DFT results

cubic LiTiPdGa in #216, temperature: 300, doping: 20 / scattering in proportion to the density of states in r2SCAN with spin-orbit coupling / Seebeck coefficient at 300 K and an electron concentration of 10²⁰ cm⁻³ with a scattering rate proportional to the density of states -260 μV/K / S (p = 10²⁰ cm⁻³, T = 300 K, τ⁻¹ ∝ DOS) 257 μV/K
cubic Tl₃NbTe₄ in #217 / HSE06 / magnetization M 0.00 μB per atom
triclinic TlMgVO₄ in #1 / r2SCAN / magnetization M 0.00 μB per atom
orthorhombic Sc₂MgGaSi in #26 / r2SCAN / cell volume per atom 19.2 Å3/atom
KTaF6 in P312 / r2SCAN0 / magnetization M 0.00 μB per atom
orthorhombic ordered Hg₀.₅Cd₀.₅Te in #19 / r2SCAN+rVV10 / mass density 7.04 g/cm^3 / energy relative to competing phases 38 meV per atom
rhombohedral Cs₅AgAs₂ in #166 / HSE06 / computed E_gap 1.51 eV
Ba3Ac2Sb2Se3 in R3m, compare: mixture / LDA / LDA equilibrium volume 35.27 Å3/atom / E_f (LDA) -1.702 eV per atom
monoclinic Li₂GeWO₆ in #5 / r2SCAN / formation energy from the elements -2.15 eV per atom
Ca3LaCu in Cmcm / r2SCAN / cell volume per atom 36.2 Å3/atom
LiMnN2 in I-42d / r2SCAN / computed E_gap 0.00 eV
hexagonal Ni₂Si in #189 / r2SCAN / formation energy from the elements -0.53 eV per atom; vs expt.: Ni2Si (orthorhombic, Pnma): formation enthalpy = -34.1 kcal/mol (298 K)
PtGaI7 in Cm / HSE06 / computed E_gap 0.45 eV
AgNbSe2 in P63/mmc / HSE06 / computed direct gap Eg^dir 0.91 eV
monoclinic LuCu₅S₄ in #10, non-spin-polarized / PBE / formation energy from the elements -0.59 eV per atom
tetragonal Tl₂TiO₂F₂ in #139 / HSE06 / computed direct gap Eg^dir 3.40 eV / mass density 7.14 g/cm^3